Simulation summary

[PBEsol] CrNbS3Se, two-dimensional (2D) nanosheet: net magnetization = 0.39 μ_B/atom
[optB86b-vdW] (11-20) CoCu surface (space group P-6m2, no. 187), slab thickness = 7.5 Å: net magnetization = 0.82 μ_B/atom
[r²SCAN+rVV10] F12MnSb2 (space group P-1, no. 2), two-dimensional (2D) nanosheet, 2-layer: net magnetization = 0.33 μ_B/atom
[PBE] N5TaTi2VZr (space group Imm2, no. 44): net magnetization = 0.10 μ_B/atom
[vdW-DF] Co, (111) film, about 10 Å thick, with Pd for the outermost Co: net magnetization = 1.08 μ_B/atom
[PBE] Co2PtNi4 (space group C2/m): net magnetization = 0.90 μ_B/atom
[r²SCAN] (0 1 0) B27 iron monoboride surface, slab thickness = 8.8 Å: net magnetization = 0.98 μ_B/atom
[LDA (VWN)] (1 1 1) L12 Fe3Pt surface, slab thickness = 8.5 Å: net magnetization = 2.05 μ_B/atom
[PBE] CoH6VZr2 (space group Amm2, no. 38): net magnetization = 0.13 μ_B/atom
[WC] (1 1 0) ordered MnGa0.5Al0.5 surface (space group Pmmm, no. 47), slab thickness = 13.0 Å: net magnetization = 1.28 μ_B/atom
[r²SCAN] Br3ClFeMg, two-dimensional (2D) nanosheet: net magnetization = 0.67 μ_B/atom
[r²SCAN] (1 1 1) Co3Pt surface (space group Pm-3m, no. 221), slab thickness = 6.2 Å: net magnetization = 1.56 μ_B/atom
[vdW-DF] FeH2O2 (space group P-3m1, no. 164), two-dimensional (2D) nanosheet, 3-layer: net magnetization = 0.80 μ_B/atom
[PBE] (11-20) FeLa2O6Sc surface (space group P-6m2, no. 187), slab thickness = 7.6 Å (remark: not the ground state): net magnetization = 0.40 μ_B/atom
[PBE] Ni (space group Fm-3m): net magnetization = 0.63 μ_B/atom [measured: saturation moment per atom = 0.6 μB (fcc)]
[PBE] CoNi2S2Sn2 (space group C2/m, no. 12): net magnetization = 0.15 μ_B/atom
[PBE] half-Heusler MnNiSb (space group F-43m, no. 216): net magnetization = 1.33 μ_B/atom [measured: saturation moment per atom = 1.33 μB (C1_b half-Heusler)]
[RPBE] Cl8Li5MnNa (space group Immm, no. 71): net magnetization = 0.33 μ_B/atom
[PBEsol] CoIn2Ni (space group P4/mmm, no. 123): net magnetization = 0.18 μ_B/atom
[PBE] (1 0 1) Co2Pt3Rh surface (space group P4/mmm, no. 123), slab thickness = 7.9 Å: net magnetization = 0.97 μ_B/atom
[r²SCAN] (0 0 1) bcc iron surface (space group Im-3m, no. 229), slab thickness = 12.7 Å: net magnetization = 2.76 μ_B/atom
[PBEsol] Ni3Pt2 (space group C2/m, no. 12): net magnetization = 0.58 μ_B/atom
[LDA] F5MgV (space group C2/c, no. 15): net magnetization = 0.29 μ_B/atom
[LDA+U] Br2NiO2Ti (space group Pmm2, no. 25), two-dimensional (2D) nanosheet, 2-layer: net magnetization = 0.33 μ_B/atom
[LDA] CoCu2Ni (space group Pmmm, no. 47): net magnetization = 0.49 μ_B/atom
[PBEsol] Ni2Ag3 (space group C2/m), (100) surface, 7.6 Å film: net magnetization = 0.06 μ_B/atom
[r²SCAN] (0 0 1) GaS8V4 surface (space group F-43m, no. 216), slab thickness = 9.6 Å: net magnetization = 0.38 μ_B/atom
[WC] CoPd2Ni (space group Pmm2), (110) surface, 6.4 Å film: net magnetization = 0.86 μ_B/atom
[PBEsol] FePt2Ni2 (space group R-3m), (10-11) surface, 6.9 Å film: net magnetization = 0.89 μ_B/atom
[PBE] (1 1 0) CoFe2Mn surface (space group P4/mmm, no. 123), slab thickness = 7.8 Å: net magnetization = 2.11 μ_B/atom
[r²SCAN] YMnAs2 (space group P4/nmm), (100) surface, 3.9 Å film: net magnetization = 0.91 μ_B/atom
[r²SCAN] Ba2RuSnO6 (space group Fm-3m): net magnetization = 0.22 μ_B/atom